First-principles data

1. hexagonal BaZnGe (space group P6₃/mmc): r²SCAN crystal density 5.52 g/cc, energy above the convex hull of competing phases -51 meV/atom, cohesive energy (E_coh) 3.06 eV/atom, DOS at EF 0.17 per eV per atom
2. monoclinic Mo₉Ge (space group C2/m): r²SCAN crystal density 10.04 g/cc, energy above the convex hull of competing phases 47 meV/atom, cohesive energy (E_coh) 5.47 eV/atom, DOS at EF 0.45 per eV per atom
3. Ru3As2 (space group Pm): r2SCAN+rVV10 crystal density 9.87 g/cc, energy above the convex hull of competing phases 75 meV/atom, cohesive energy (E_coh) 5.45 eV/atom, DOS at EF 0.36 per eV per atom
4. tetragonal Mn₆CrO₇ (space group P-4m2): r2SCAN+U crystal density 4.51 g/cc, energy above the convex hull of competing phases 54 meV/atom
5. Ni5Ga2P (space group Pbam): r²SCAN crystal density 8.50 g/cc, energy above the convex hull of competing phases 70 meV/atom, cohesive energy (E_coh) 4.42 eV/atom, DOS at EF 0.52 per eV per atom
6. Si2Bi2Se (space group Cm): r2SCAN+rVV10 crystal density 6.39 g/cc, energy above the convex hull of competing phases 89 meV/atom, cohesive energy (E_coh) 3.56 eV/atom, DOS at EF 0.16 per eV per atom
7. SrGa2Ge2O8 (space group P21/c): r²SCAN crystal density 4.33 g/cc, energy above the convex hull of competing phases -13 meV/atom, cohesive energy (E_coh) 5.13 eV/atom
8. monoclinic Sc₂SnSe₅ (space group P2/c): r2SCAN+rVV10 crystal density 5.01 g/cc, cohesive energy (E_coh) 4.55 eV/atom
9. orthorhombic BiGa₃O₆ (space group Pna2₁), NSP calculation: r2SCAN+U+rVV10 crystal density 7.32 g/cc
10. rhombohedral vanadium(III) fluoride (VF₃) (space group R-3c): r2SCAN+U+rVV10 crystal density 3.76 g/cc; vs experimental value: density 3.363 g/cm³ (hexagonal)
11. monoclinic Mg₂Ga₂O₅ (space group C2/m): r²SCAN crystal density 4.99 g/cc, energy above the convex hull of competing phases 32 meV/atom
12. hexagonal TiGe₂N₄ (space group P6₃/mmc): r²SCAN crystal density 5.13 g/cc, energy above the convex hull of competing phases 140 meV/atom, cohesive energy (E_coh) 5.05 eV/atom